Relaxed structures from a DFT study of Ni(iPr-dad)2 adsorbed on Al/Ni-terminated NiAl(110) precovered with 8.5 H per nm²

They can include metastable forms and reference structures, such as a clean host or a free molecule. Learned potentials proposed many of the starting structures, and made any amorphous part.

A slab (Al56C16H46N4Ni57), relaxed in rev-vdW-DF2 with the first 56 atoms held:
179
Lattice="14.112 0 0 -4.704 11.6418 0 0 0 30" pbc="T T F"
Ni 0 0 6
Ni 7.056 0 6
Al 4.704 0.832 6
Al 11.76 0.832 6
Ni 2.352 1.663 6
Ni 9.408 1.663 6
Al 0 2.495 6
Al 7.056 2.495 6
Ni 4.704 3.326 6
Ni 11.76 3.326 6
Al 2.352 4.158 6
Al 9.408 4.158 6
Ni 0 4.989 6
Ni 7.056 4.989 6
Al -2.352 5.821 6
Al 4.704 5.821 6
Ni 2.352 6.652 6
Ni 9.408 6.652 6
Al 0 7.484 6
Al 7.056 7.484 6
Ni -2.352 8.316 6
Ni 4.704 8.316 6
Al 2.352 9.147 6
Al 9.408 9.147 6
Ni 0 9.979 6
Ni 7.056 9.979 6
Al -2.352 10.81 6
Al 4.704 10.81 6
Ni 3.528 0 8.037
Ni 10.584 0 8.037
Al 1.176 0.832 8.037
Al 8.232 0.832 8.037
Ni 5.88 1.663 8.037
Ni 12.936 1.663 8.037
Al 3.528 2.495 8.037
Al 10.584 2.495 8.037
Ni 1.176 3.326 8.037
Ni 8.232 3.326 8.037
Al -1.176 4.158 8.037
Al 5.88 4.158 8.037
Ni 3.528 4.989 8.037
Ni 10.584 4.989 8.037
Al 1.176 5.821 8.037
Al 8.232 5.821 8.037
Ni -1.176 6.652 8.037
Ni 5.88 6.652 8.037
Al 3.528 7.484 8.037
Al 10.584 7.484 8.037
Ni 1.176 8.316 8.037
Ni 8.232 8.316 8.037
Al -1.176 9.147 8.037
Al 5.88 9.147 8.037
Ni -3.528 9.979 8.037
Ni 3.528 9.979 8.037
Al 1.176 10.81 8.037
Al 8.232 10.81 8.037
Al 2.356 4.151 10.05
Al 4.705 0.826 10.05
Al 11.768 0.83 10.05
Ni 2.359 1.658 10.106
Ni 9.42 1.66 10.101
Al 0.005 2.491 10.055
Al 7.06 2.49 10.054
Ni 4.708 3.319 10.116
Ni 11.76 3.324 10.105
Al 9.409 4.156 10.052
Ni 0.002 4.989 10.095
Ni 7.061 4.982 10.11
Al -2.351 5.82 10.053
Al 4.71 5.816 10.054
Ni 9.408 6.646 10.112
Ni 2.352 6.654 10.101
Al -0.001 7.481 10.052
Al 7.058 7.479 10.053
Ni -2.353 8.309 10.101
Ni 4.703 8.317 10.1
Al 2.354 9.142 10.051
Al 9.408 9.145 10.053
Ni 0.006 9.973 10.107
Ni 7.059 9.981 10.111
Al -2.351 10.806 10.056
Al 4.707 10.806 10.051
Ni -4.703 11.639 10.105
Ni 2.349 11.631 10.103
Ni 3.532 0.004 12.128
Ni 10.59 0.008 12.119
Al 1.182 0.826 12.123
Al 8.24 0.82 12.092
Ni 5.874 1.645 12.115
Ni 12.946 1.65 12.127
Al 3.53 2.485 12.123
Al 10.594 2.488 12.102
Ni 1.179 3.332 12.119
Ni 8.236 3.331 12.123
Al -1.165 4.159 12.105
Al 5.88 4.154 12.143
Ni 3.525 4.985 12.101
Ni 10.596 4.976 12.123
Al 1.176 5.821 12.101
Al 8.232 5.814 12.123
Ni -1.175 6.648 12.123
Ni 5.884 6.662 12.12
Al 3.531 7.48 12.108
Al 10.584 7.474 12.118
Ni 1.175 8.317 12.122
Ni 8.232 8.309 12.121
Al -1.179 9.138 12.108
Al 5.88 9.147 12.105
Ni -3.526 9.962 12.117
Ni 3.523 9.97 12.129
Al 1.179 10.799 12.108
Al 8.24 10.811 12.119
H 4.885 0.582 13.043
H 11.583 1.075 13.043
H 7.234 2.23 13.004
H -0.154 2.723 13.029
H 2.514 3.927 13.022
H 9.628 3.881 13.027
H 11.594 6.05 13.039
H 4.536 6.059 13.021
H 0.177 7.239 13.032
H 7.227 7.245 13.043
H 2.169 9.398 13.049
H 9.237 9.376 13.032
H -2.19 10.576 13.025
H 4.867 10.58 13.024
H 8 3.918 14.698
H 5.757 2.902 14.967
H 6.476 10.405 14.979
H 1.911 5.774 15.069
H 2.837 7.289 15.197
H 5.304 8.235 15.33
H 3.374 3.837 15.416
C 5.574 3.822 15.531
H 7.625 9.124 15.458
H 8.682 6.132 15.608
C 7.941 4.101 15.793
C 4.281 4.319 15.79
H 9.954 4.895 15.809
C 2.214 6.577 15.759
C 6.774 9.733 15.798
H 4.037 10.292 15.798
N 6.565 4.547 16.059
C 8.944 5.197 16.128
H 1.305 7.103 16.09
H 7.56 1.984 16.196
H 9.281 2.44 16.192
C 5.597 8.842 16.205
C 8.272 2.772 16.483
N 4.261 5.412 16.545
C 4.387 9.676 16.641
H 7.108 10.36 16.639
C 2.976 6.003 16.955
H 3.556 9.033 16.965
H 1.789 4.172 17.099
Ni 5.96 6.002 17.099
H 8.962 5.408 17.208
N 6.018 7.872 17.232
H 4.647 10.35 17.472
H 8.244 2.876 17.578
H 3.239 6.83 17.633
C 2.125 5.001 17.741
H 1.231 5.5 18.143
C 6.48 8.318 18.398
H 2.698 4.58 18.579
H 6.545 9.381 18.643
H 5.55 3.711 18.665
N 6.762 6.071 18.806
H 7.915 4.373 19.034
C 6.906 7.307 19.279
C 7.121 4.889 19.603
C 5.915 3.948 19.673
H 6.189 3.011 20.181
H 5.096 4.424 20.235
H 7.319 7.523 20.264
C 7.669 5.189 20.997
H 8.57 5.817 20.962
H 7.941 4.243 21.486
H 6.917 5.687 21.628

A slab (Al56C16H46N4Ni57), relaxed in rev-vdW-DF2 with the first 56 atoms held:
179
Lattice="14.112 0 0 -4.704 11.6418 0 0 0 30" pbc="T T F"
Ni 0 0 6
Ni 7.056 0 6
Al 4.704 0.832 6
Al 11.76 0.832 6
Ni 2.352 1.663 6
Ni 9.408 1.663 6
Al 0 2.495 6
Al 7.056 2.495 6
Ni 4.704 3.326 6
Ni 11.76 3.326 6
Al 2.352 4.158 6
Al 9.408 4.158 6
Ni 0 4.989 6
Ni 7.056 4.989 6
Al -2.352 5.821 6
Al 4.704 5.821 6
Ni 2.352 6.652 6
Ni 9.408 6.652 6
Al 0 7.484 6
Al 7.056 7.484 6
Ni -2.352 8.316 6
Ni 4.704 8.316 6
Al 2.352 9.147 6
Al 9.408 9.147 6
Ni 0 9.979 6
Ni 7.056 9.979 6
Al -2.352 10.81 6
Al 4.704 10.81 6
Ni 3.528 0 8.037
Ni 10.584 0 8.037
Al 1.176 0.832 8.037
Al 8.232 0.832 8.037
Ni 5.88 1.663 8.037
Ni 12.936 1.663 8.037
Al 3.528 2.495 8.037
Al 10.584 2.495 8.037
Ni 1.176 3.326 8.037
Ni 8.232 3.326 8.037
Al -1.176 4.158 8.037
Al 5.88 4.158 8.037
Ni 3.528 4.989 8.037
Ni 10.584 4.989 8.037
Al 1.176 5.821 8.037
Al 8.232 5.821 8.037
Ni -1.176 6.652 8.037
Ni 5.88 6.652 8.037
Al 3.528 7.484 8.037
Al 10.584 7.484 8.037
Ni 1.176 8.316 8.037
Ni 8.232 8.316 8.037
Al -1.176 9.147 8.037
Al 5.88 9.147 8.037
Ni -3.528 9.979 8.037
Ni 3.528 9.979 8.037
Al 1.176 10.81 8.037
Al 8.232 10.81 8.037
Al 11.764 0.833 10.049
Al 2.35 9.148 10.049
Al 9.407 9.148 10.049
Ni 7.056 -0.001 10.104
Al 4.706 0.831 10.055
Ni 2.356 1.664 10.102
Ni 9.406 1.666 10.099
Al 0 2.495 10.053
Al 7.052 2.495 10.054
Ni 4.702 3.326 10.107
Ni 11.762 3.334 10.109
Al 2.348 4.16 10.056
Al 9.406 4.157 10.051
Ni -0.008 4.987 10.1
Ni 7.049 4.987 10.105
Al -2.351 5.824 10.051
Al 4.702 5.819 10.052
Ni 2.356 6.657 10.108
Ni 9.411 6.651 10.104
Al -0.001 7.483 10.053
Al 7.053 7.484 10.053
Ni -2.355 8.32 10.106
Ni 4.699 8.314 10.115
Ni 0.003 9.98 10.103
Ni 7.062 9.98 10.108
Al -2.35 10.814 10.051
Al 4.709 10.81 10.053
Ni -4.704 11.639 10.111
Ni 3.53 0.005 12.124
Ni 10.594 0.028 12.104
Al 1.178 0.829 12.11
Al 8.233 0.831 12.109
Ni 5.88 1.663 12.127
Ni 12.934 1.661 12.12
Al 3.527 2.498 12.119
Al 10.585 2.502 12.106
Ni 1.173 3.316 12.12
Ni 8.227 3.322 12.119
Al -1.174 4.162 12.121
Al 5.875 4.156 12.119
Ni 3.527 4.996 12.125
Ni 10.582 5.005 12.119
Al 1.166 5.817 12.113
Al 8.223 5.816 12.105
Ni -1.177 6.645 12.126
Ni 5.871 6.647 12.117
Al 3.524 7.481 12.114
Al 10.585 7.485 12.102
Ni 1.175 8.319 12.119
Ni 8.233 8.321 12.11
Al -1.169 9.153 12.109
Al 5.889 9.161 12.13
Ni -3.522 9.971 12.117
Ni 3.521 9.97 12.108
Al 1.177 10.812 12.115
Al 8.231 10.806 12.126
H 4.882 0.589 13.04
H 11.935 0.592 13.044
H -0.175 2.728 13.035
H 6.884 2.734 13.04
H 2.512 3.93 13.029
H 9.58 3.921 13.017
H 4.522 6.08 13.046
H 11.572 6.076 13.042
H 7.215 7.251 13.018
H -0.159 7.71 13.029
H 2.524 8.887 13.029
H 9.592 8.898 13.022
H -2.517 11.041 13.032
H 4.548 11.054 12.994
H 0.105 0.121 14.923
H 5.458 8.572 14.869
H 3.594 9.892 14.867
H 11.521 4.132 15.064
H 10.323 1.932 15.243
H 8.021 8.68 15.222
H 8.333 0.698 15.268
H 10.154 9.264 15.335
H 8.992 3.975 15.359
C 5.943 9.358 15.461
H 12.577 2.843 15.697
C 7.339 9.402 15.675
H 2.097 11.623 15.827
C 11.688 3.452 15.914
C 3.781 10.265 15.895
C 7.886 0.017 16.008
C 0.202 0.252 16.012
C 10.451 2.575 16.132
N 5.241 10.301 16.085
H 1.254 0.482 16.241
H -0.423 1.103 16.314
C 9.194 3.436 16.297
C 10.083 9.444 16.42
H 8.315 2.823 16.537
N 7.736 10.39 16.467
H 2.05 9.197 16.642
C 9.165 10.622 16.741
H 11.892 4.066 16.805
H 3.577 8.291 16.805
H -3.014 9.668 16.779
H 9.745 8.517 16.909
C 3.122 9.29 16.874
H 8.068 0.433 17.01
H 9.321 4.188 17.091
Ni 6.311 11.425 17.183
N 10.664 1.645 17.26
H 9.229 10.828 17.821
H 3.226 9.651 17.907
C 10.655 2.141 18.496
H 10.48 3.198 18.711
H 5.399 9.05 18.947
H 7.94 9.312 18.961
N 6.371 11.59 19.071
C 10.884 1.19 19.505
C 5.372 9.526 19.938
C 7.87 9.817 19.936
H 8.703 10.528 20.029
H 4.402 10.03 20.053
C 6.523 10.524 20.068
H 10.886 1.433 20.573
H 5.454 8.744 20.708
H 7.974 9.059 20.726
H 6.472 10.992 21.071

A slab (Al56C16H46N4Ni57), relaxed in rev-vdW-DF2 with the first 56 atoms held:
179
Lattice="14.112 0 0 -4.704 11.6418 0 0 0 30" pbc="T T F"
Ni 0 0 6
Ni 7.056 0 6
Al 4.704 0.832 6
Al 11.76 0.832 6
Ni 2.352 1.663 6
Ni 9.408 1.663 6
Al 0 2.495 6
Al 7.056 2.495 6
Ni 4.704 3.326 6
Ni 11.76 3.326 6
Al 2.352 4.158 6
Al 9.408 4.158 6
Ni 0 4.989 6
Ni 7.056 4.989 6
Al -2.352 5.821 6
Al 4.704 5.821 6
Ni 2.352 6.652 6
Ni 9.408 6.652 6
Al 0 7.484 6
Al 7.056 7.484 6
Ni -2.352 8.316 6
Ni 4.704 8.316 6
Al 2.352 9.147 6
Al 9.408 9.147 6
Ni 0 9.979 6
Ni 7.056 9.979 6
Al -2.352 10.81 6
Al 4.704 10.81 6
Ni 3.528 0 8.037
Ni 10.584 0 8.037
Al 1.176 0.832 8.037
Al 8.232 0.832 8.037
Ni 5.88 1.663 8.037
Ni 12.936 1.663 8.037
Al 3.528 2.495 8.037
Al 10.584 2.495 8.037
Ni 1.176 3.326 8.037
Ni 8.232 3.326 8.037
Al -1.176 4.158 8.037
Al 5.88 4.158 8.037
Ni 3.528 4.989 8.037
Ni 10.584 4.989 8.037
Al 1.176 5.821 8.037
Al 8.232 5.821 8.037
Ni -1.176 6.652 8.037
Ni 5.88 6.652 8.037
Al 3.528 7.484 8.037
Al 10.584 7.484 8.037
Ni 1.176 8.316 8.037
Ni 8.232 8.316 8.037
Al -1.176 9.147 8.037
Al 5.88 9.147 8.037
Ni -3.528 9.979 8.037
Ni 3.528 9.979 8.037
Al 1.176 10.81 8.037
Al 8.232 10.81 8.037
Al 7.05 7.486 10.05
Al -2.356 10.816 10.049
Ni 0.003 0.006 10.101
Ni 7.059 0.006 10.1
Al 4.704 0.838 10.051
Al 11.76 0.837 10.054
Ni 2.352 1.665 10.11
Ni 9.408 1.665 10.111
Al 0.001 2.498 10.056
Al 7.056 2.497 10.053
Ni 4.703 3.328 10.104
Ni 11.759 3.329 10.104
Al 2.349 4.161 10.056
Al 9.404 4.161 10.051
Ni 0.001 4.995 10.108
Ni 7.052 4.992 10.103
Al -2.355 5.827 10.053
Al 4.696 5.826 10.054
Ni 2.338 6.654 10.102
Ni 9.399 6.657 10.106
Al -0.005 7.488 10.051
Ni -2.354 8.323 10.107
Ni 4.703 8.324 10.104
Al 9.404 9.15 10.051
Al 2.348 9.15 10.053
Ni -0.009 9.984 10.107
Ni 7.045 9.982 10.104
Al 4.699 10.816 10.053
Ni 3.531 0.001 12.117
Al 1.176 0.836 12.116
Al 8.232 0.836 12.118
Ni 5.879 1.672 12.122
Ni 12.935 1.67 12.128
Al 3.525 2.498 12.116
Al 10.582 2.494 12.116
Ni 1.174 3.333 12.13
Ni 8.223 3.329 12.123
Al -1.175 4.166 12.113
Al 5.878 4.167 12.116
Ni 3.525 4.987 12.12
Ni 10.584 4.983 12.106
Al 1.172 5.83 12.127
Al 8.226 5.829 12.114
Ni -1.176 6.672 12.121
Ni 5.869 6.662 12.121
Al 3.512 7.487 12.11
Al 10.571 7.488 12.124
Ni 1.166 8.312 12.122
Ni 8.223 8.31 12.112
Al -1.188 9.152 12.107
Al 5.868 9.151 12.105
Ni -3.53 9.988 12.116
Ni 3.526 9.989 12.123
Al 1.18 10.82 12.1
Al 8.236 10.817 12.099
Ni 5.882 11.637 12.127
H 4.533 1.073 13.033
H 11.591 1.071 13.039
H 0.175 2.252 13.042
H 7.226 2.259 13.039
H 2.179 4.4 13.039
H 9.227 4.39 13.01
H -2.187 5.608 13.007
H 4.864 5.598 13.033
H -0.185 7.739 13.044
H 6.848 7.749 13.024
H 2.181 9.383 13.025
H 9.262 9.354 13.016
H -2.184 10.575 13.027
H 4.888 10.556 13.046
H 10.616 4.934 14.819
H -0.376 10.778 14.98
H 8.281 5.694 15.057
H 7.334 10.42 15.104
H 9.05 10.891 15.226
H -2.68 9.98 15.412
H 7.13 7.983 15.476
H -0.361 9.067 15.496
C 8.753 6.503 15.625
H -1.504 6.126 15.677
H 2.493 0.712 15.85
C -0.575 10.096 15.821
C 8.108 10.804 15.789
C 10.696 5.125 15.909
C 8.123 7.741 15.865
H -1.389 4.367 15.959
H 12.504 0.17 16.108
C -1.936 5.282 16.236
N 9.967 6.38 16.162
H 9.005 3.807 16.339
C -2.033 10.235 16.268
H 10.592 3.004 16.354
C 10.06 3.929 16.625
N 8.834 8.575 16.616
H 0.119 10.353 16.636
C 2.352 0.028 16.701
H 1.312 0.119 17.046
C 8.276 9.882 16.999
H 6.165 9.326 17.137
Ni 10.483 7.88 17.194
H -1.781 5.473 17.309
N -2.347 9.241 17.31
H 3.016 0.358 17.514
H 10.108 4.048 17.718
H 9.021 10.328 17.677
C 6.966 9.726 17.777
H 6.636 10.704 18.158
C -1.696 9.279 18.47
H 7.101 9.045 18.63
H -0.942 10.035 18.703
H 8.665 6.457 18.784
N -2.975 7.416 18.904
H 10.875 5.382 19.157
C -2.042 8.247 19.362
C 10.626 6.302 19.716
C 9.099 6.4 19.792
H 8.683 5.522 20.309
H 8.806 7.305 20.346
H -1.582 8.143 20.346
H -1.781 6.051 21.072
C 11.24 6.179 21.109
H 10.817 5.296 21.61
H 11.01 7.058 21.73

A slab (Al56C16H46N4Ni57), relaxed in rev-vdW-DF2 with the first 56 atoms held:
179
Lattice="14.112 0 0 -4.704 11.6418 0 0 0 30" pbc="T T F"
Ni 0 0 6
Ni 7.056 0 6
Al 4.704 0.832 6
Al 11.76 0.832 6
Ni 2.352 1.663 6
Ni 9.408 1.663 6
Al 0 2.495 6
Al 7.056 2.495 6
Ni 4.704 3.326 6
Ni 11.76 3.326 6
Al 2.352 4.158 6
Al 9.408 4.158 6
Ni 0 4.989 6
Ni 7.056 4.989 6
Al -2.352 5.821 6
Al 4.704 5.821 6
Ni 2.352 6.652 6
Ni 9.408 6.652 6
Al 0 7.484 6
Al 7.056 7.484 6
Ni -2.352 8.316 6
Ni 4.704 8.316 6
Al 2.352 9.147 6
Al 9.408 9.147 6
Ni 0 9.979 6
Ni 7.056 9.979 6
Al -2.352 10.81 6
Al 4.704 10.81 6
Ni 3.528 0 8.037
Ni 10.584 0 8.037
Al 1.176 0.832 8.037
Al 8.232 0.832 8.037
Ni 5.88 1.663 8.037
Ni 12.936 1.663 8.037
Al 3.528 2.495 8.037
Al 10.584 2.495 8.037
Ni 1.176 3.326 8.037
Ni 8.232 3.326 8.037
Al -1.176 4.158 8.037
Al 5.88 4.158 8.037
Ni 3.528 4.989 8.037
Ni 10.584 4.989 8.037
Al 1.176 5.821 8.037
Al 8.232 5.821 8.037
Ni -1.176 6.652 8.037
Ni 5.88 6.652 8.037
Al 3.528 7.484 8.037
Al 10.584 7.484 8.037
Ni 1.176 8.316 8.037
Ni 8.232 8.316 8.037
Al -1.176 9.147 8.037
Al 5.88 9.147 8.037
Ni -3.528 9.979 8.037
Ni 3.528 9.979 8.037
Al 1.176 10.81 8.037
Al 8.232 10.81 8.037
Al 7.051 2.503 10.05
Al 11.754 5.829 10.048
Al 9.405 9.153 10.049
Ni 7.06 0.015 10.106
Al 4.699 0.837 10.051
Al 11.759 0.841 10.057
Ni 2.349 1.669 10.103
Ni 9.398 1.664 10.107
Al -0.005 2.5 10.058
Ni 4.699 3.327 10.108
Ni 11.759 3.345 10.097
Al 2.342 4.166 10.053
Al 9.402 4.162 10.052
Ni -0.01 5.004 10.117
Ni 7.051 4.994 10.1
Al 4.695 5.828 10.052
Ni 2.339 6.659 10.106
Ni 9.394 6.658 10.107
Al -0.002 7.491 10.052
Al 7.045 7.49 10.052
Ni -2.351 8.322 10.104
Ni 4.699 8.327 10.102
Al 2.349 9.155 10.055
Ni -0.006 9.983 10.095
Ni 7.056 9.986 10.113
Al -2.358 10.82 10.054
Al 4.704 10.816 10.053
Ni 9.405 11.639 10.106
Ni 10.577 0.009 12.125
Al 1.173 0.837 12.123
Al 8.233 0.845 12.115
Ni 5.879 1.669 12.119
Ni 12.929 1.675 12.124
Al 3.518 2.497 12.113
Al 10.582 2.51 12.105
Ni 1.181 3.326 12.12
Ni 8.214 3.331 12.119
Al -1.185 4.17 12.127
Al 5.871 4.166 12.113
Ni 3.516 4.996 12.111
Ni 10.588 4.995 12.109
Al 1.167 5.837 12.131
Al 8.213 5.825 12.126
Ni -1.181 6.665 12.129
Ni 5.865 6.654 12.114
Al 3.515 7.5 12.118
Al 10.575 7.491 12.082
Ni 1.167 8.321 12.124
Ni 8.23 8.321 12.111
Al -1.177 9.161 12.099
Al 5.87 9.152 12.115
Ni -3.534 9.986 12.131
Ni 3.534 9.994 12.126
Al 1.174 10.819 12.096
Al 8.232 10.82 12.125
Ni -1.173 11.639 12.122
H 11.918 0.61 13.036
H 4.537 1.069 13.028
H 7.233 2.241 13.04
H -0.163 2.722 13.03
H 2.188 4.394 13.03
H 9.229 4.393 13.008
H 4.865 5.583 13.028
H 11.58 6.079 13.024
H -0.183 7.741 13.04
H 6.868 7.723 13.015
H 9.591 8.893 13.03
H 2.196 9.372 13.025
H -2.173 10.57 13.038
H 4.523 11.076 13.048
H 4.054 2.735 15.027
H 10.16 6.713 14.982
H 10.563 4.531 15.111
H 4.9 7.457 15.111
H 8.716 2.853 15.178
H 6.386 9.621 15.179
H 6.481 3.332 15.29
H 8.38 8.574 15.3
H 5.865 0.991 15.445
C 9.231 6.562 15.54
H 4.277 4.405 15.61
C 8.274 7.581 15.738
H 10.205 2.219 15.925
C 4.411 3.346 15.87
C 9.406 2.97 16.028
C 10.005 4.367 16.056
N 8.96 5.403 16.136
C 5.881 3.026 16.164
C 4.835 7.537 16.208
C 6.334 9.57 16.279
C 6.082 1.524 16.384
N 7.24 7.218 16.484
H 3.972 8.171 16.463
H 4.673 6.53 16.617
H 5.481 10.187 16.593
H 7.114 1.294 16.68
H 3.783 3.115 16.745
H 7.25 10.021 16.689
C 6.129 8.138 16.768
H 8.853 2.775 16.959
H 11.798 3.79 17.136
H 5.4 1.128 17.152
C 10.982 4.524 17.226
Ni 7.367 5.449 17.162
H 11.422 5.532 17.241
N 6.349 3.869 17.281
H 6.029 8.165 17.869
H 10.462 4.356 18.18
C 5.966 3.565 18.52
H 5.385 2.671 18.76
H 9.387 6.753 18.792
N 7.035 5.54 19.018
H 7.137 7.563 19.422
C 6.34 4.511 19.493
C 9.04 6.681 19.831
C 7.51 6.629 19.881
H 9.467 5.768 20.276
H 9.413 7.55 20.392
H 6.073 4.407 20.546
C 7.001 6.583 21.32
H 5.902 6.561 21.366
H 7.392 5.708 21.861
H 7.343 7.482 21.851
